With r2SCAN, we obtain for rhombohedral magnesium metagermanate [R32] (remark: doubtful) a harmonic mean of the directional hole effective masses of 2.596 m_e.

With r2SCAN+rVV10, we obtain for hexagonal zirconium(IV) sulfide [P6₃mc] ((0001) in-plane biaxial strain of +1%) a harmonic mean of the directional hole effective masses of 0.863 m_e, a strain energy of 2.246 meV atom⁻¹ and a half-trace of the in-plane stress tensor (compression negative) of 1.589 GPa.

Calculations on orthorhombic ZnSnAsP [I2₁2₁2₁] ([100] axis strained uniaxially by +2.4%) with GLLB-SC yield a harmonic mean of the directional hole effective masses of 0.115 m_e.

Calculations on trigonal NaRhS₂ [P3̄m1] with LDA yield a harmonic mean of the directional hole effective masses of 1.261 m_e, a GH of 39.37 GPa, a Young's modulus (Voigt–Reuss–Hill average) of 101.1 GPa, a second-order elastic constant C11 of 160.7 GPa and a second-order elastic constant C12 of 61.68 GPa.

Calculations on rhombohedral InAlO₃ [R3c] (-1.5% biaxial strain parallel to (0001), zero out-of-plane strain) with PBEsol yield a harmonic mean of the directional hole effective masses of 2.413 m_e, a strain energy of 7.900 meV atom⁻¹ and a half-trace of the in-plane stress tensor (compression negative) of -8.533 GPa.

With PBEsol, we obtain for rhombohedral CsLiO₈BrCl [R3m] (remark: doubtful) a harmonic mean of the directional hole effective masses of 4.484 m_e.

Calculations on trigonal In₂Al₄As₅Sb [P3m1] with PBEsol yield a harmonic mean of the directional hole effective masses of 0.203 m_e.

Calculations on monoclinic CsPbCoH₆ [Cm] with LDA (remark: doubtful) yield a harmonic mean of the directional hole effective masses of 2.663 m_e.

With LDA, we obtain for hexagonal ScInO₃ [P6₃/mmc] (remark: doubtful) a harmonic mean of the directional hole effective masses of 0.696 m_e.

With r2SCAN, we obtain for LaKSeTe [R3m] a harmonic mean of the directional hole effective masses of 0.632 m_e, a GH of 18.53 GPa, a Young's modulus (Voigt–Reuss–Hill average) of 46.15 GPa, a second-order elastic constant C11 of 62.17 GPa and a second-order elastic constant C12 of 18.29 GPa.

Calculations on C17H22B10 [P-1] (at 1 GPa) with HSE06+D3 (remark: doubtful) yield a harmonic mean of the directional hole effective masses of 3.693 m_e.

With optB88-vdW, we obtain for BaSrPb2Se4 [P2/m] a harmonic mean of the directional hole effective masses of 0.335 m_e.

With LAK, we obtain for monoclinic bismuth selenoiodide [P2₁/m] ((100) in-plane biaxial strain of -1%) a harmonic mean of the directional hole effective masses of 2.358 m_e.

Calculations on monoclinic lead tetrafluoride [C2/c] with LDA (remark: doubtful) yield a harmonic mean of the directional hole effective masses of 2.643 m_e.

Calculations on In4AlPAs4 [Cm] with r2SCAN yield a harmonic mean of the directional hole effective masses of 0.115 m_e.

Calculations on monoclinic aluminium oxide [C2/m] with PBEsol yield a harmonic mean of the directional hole effective masses of 1.378 m_e.

Calculations on Pb2SeBr2 [R-3m] (-3.6% uniaxial strain along [1-100]) with r2SCAN+rVV10 yield a harmonic mean of the directional hole effective masses of 0.511 m_e, a strain energy of 4.501 meV atom⁻¹ and a longitudinal stress in uniaxial tension (+) or compression (−) of -1.163 GPa.

With PBEsol, we obtain for rhombohedral In₄Al₃P₆Sb [R3m] a harmonic mean of the directional hole effective masses of 0.260 m_e, a GH of 34.61 GPa, a Young's modulus (Voigt–Reuss–Hill average) of 88.95 GPa, a second-order elastic constant C11 of 121.3 GPa and a second-order elastic constant C12 of 45.42 GPa.

Calculations on hexagonal Mg₂In₂O₅ [P6₃/mmc] with vdW-DF2 (remark: doubtful) yield a harmonic mean of the directional hole effective masses of 3.517 m_e.

With HSE06+D3(BJ), we obtain for monoclinic C₆F₄Cl₂ [P2₁/c] (remark: doubtful) a harmonic mean of the directional hole effective masses of 5.092 m_e.

Calculations on La2STeH2 [P-3m1] (+2% uniaxial strain along [1-100]) with PBEsol+D3(BJ) (remark: doubtful) yield a harmonic mean of the directional hole effective masses of 0.627 m_e.

Calculations on orthorhombic PbZn₂O₃ [Immm] (at 10 GPa) with r2SCAN yield a harmonic mean of the directional hole effective masses of 0.791 m_e.

With GLLB-SC, we obtain for tetragonal Pb₂Mg₂SSe₃ [P4mm] ((110) in-plane biaxial strain of -1.5%) a harmonic mean of the directional hole effective masses of 0.304 m_e.

With r2SCAN+D3(BJ), we obtain for monoclinic C₄H₂₁NO₆ [P2₁/m] (at 1 GPa) (remark: doubtful: two programs disagree under rVV10) a harmonic mean of the directional hole effective masses of 4.156 m_e.